Simulation summary

We ran MACE-MPA-0 (machine-learned potential) on cubic AlYLaMg [F-43m, No. 216] (remark: without LO-TO splitting) and found that its top optical phonon is 205 cm⁻¹.

When rhombohedral PtMgO3 [R3c, No. 161] is calculated with MACE-MPA-0 (machine-learned potential) (remark: without LO-TO splitting), the top optical phonon is 588 cm⁻¹.

We ran GGA-PBEsol on tetragonal GaFeHf4 [P4/mcc, No. 124] (remark: without LO-TO splitting) and found that its top optical phonon is 256 cm⁻¹.

When InGa3BP5 [R3m] is calculated with GGA-PBEsol (remark: without LO-TO splitting), the top optical phonon is 717 cm⁻¹.

We ran PET-MAD-S 1.6 (machine-learned potential) on SrMg6La5 [Immm] (remark: without LO-TO splitting) and found that its top optical phonon is 194 cm⁻¹.

We ran SevenNet-l3i5 (machine-learned potential) on cubic SnCuRhMg [F-43m, No. 216] (remark: without LO-TO splitting) and found that its top optical phonon is 216 cm⁻¹.

We ran GGA-PBEsol on rhombohedral Ni6Ti7 [R-3m, No. 166] (remark: without LO-TO splitting) and found that its top optical phonon is 362 cm⁻¹.

We ran PET-MAD-S 1.6 (machine-learned potential) on tetragonal GaTa4B [P4/mcc, No. 124] (remark: without LO-TO splitting) and found that its top optical phonon is 537 cm⁻¹.

When rhombohedral AlHf2N [R-3m, No. 166] is calculated with SevenNet-0 (machine-learned potential) (remark: without LO-TO splitting), the top optical phonon is 417 cm⁻¹.

When monoclinic BiSbSeTe2 [Cm, No. 8] is calculated with PET-OMat-S+D3(BJ) (machine-learned potential) (remark: without LO-TO splitting), the top optical phonon is 165 cm⁻¹.

When hexagonal NiMn3 [P63/mmc, No. 194] is calculated with PET-OMat-S (machine-learned potential) (remark: without LO-TO splitting), the top optical phonon is 293 cm⁻¹.

When orthorhombic Ru5VTa2 [Pbam, No. 55] is calculated with GGA-PBEsol (remark: without LO-TO splitting), the top optical phonon is 268 cm⁻¹.

When hexagonal GaNiV [P-6m2, No. 187] is calculated with MACE-MPA-0 (machine-learned potential) (remark: without LO-TO splitting), the top optical phonon is 237 cm⁻¹.

We ran PET-OMAD-S (machine-learned potential) on monoclinic V2Ta3C5 [C2/m, No. 12] (remark: without LO-TO splitting) and found that its top optical phonon is 795 cm⁻¹.

We ran MACE-MPA-0 (machine-learned potential) on Pt6Ni5P [Immm] (remark: without LO-TO splitting) and found that its top optical phonon is 224 cm⁻¹.

We ran GGA-PBEsol on rhombohedral SrBaCl4 [R-3m, No. 166] (remark: without LO-TO splitting) and found that its top optical phonon is 176 cm⁻¹.

We ran SevenNet-0 (machine-learned potential) on trigonal Sn2In6Mg [P-3m1, No. 164] (remark: doubtful: it relaxed to a cell whose proportions differ from the given one's by over 8%; without LO-TO splitting) and found that its top optical phonon is 144 cm⁻¹.

When orthorhombic Cd5S2Te3 [Imm2, No. 44] is calculated with GGA-PBEsol (remark: without LO-TO splitting), the top optical phonon is 264 cm⁻¹.

We ran PET-OMAD-S (machine-learned potential) on tetragonal W2La3N6 [I4/mmm, No. 139] (remark: without LO-TO splitting) and found that its top optical phonon is 684 cm⁻¹.

When tetragonal Ga2Ir4SrGe4 [I-42m, No. 121] is calculated with SevenNet-0 (machine-learned potential) (remark: without LO-TO splitting), the top optical phonon is 270 cm⁻¹.

When monoclinic GaIn5Sb6 [C2, No. 5] is calculated with GGA-PBEsol (remark: without LO-TO splitting), the top optical phonon is 198 cm⁻¹.

We ran SevenNet-0+D3(BJ) (machine-learned potential) on rhombohedral Mo2VTaO11 [R3m, No. 160] (remark: without LO-TO splitting) and found that its top optical phonon is 979 cm⁻¹.

When tetragonal Pt2TaMg [P4/mmm, No. 123] is calculated with GGA-PBEsol (remark: without LO-TO splitting), the top optical phonon is 294 cm⁻¹.

When monoclinic Cu7Pt5 [C2/m, No. 12] is calculated with GGA-PBEsol (remark: without LO-TO splitting), the top optical phonon is 234 cm⁻¹.